Simulation summary

vdW-DF2 predicts that dicobalt hexacarbonyl tert-butylacetylene adsorbed on clean Pd(111) (adsorbed without dissociation, 0.61/nm²) (remark: partly dissociated, with a bond stretched by over 18%) has a shortest C(adsorbate)-Pd(surface) bond length of 2.07 Å.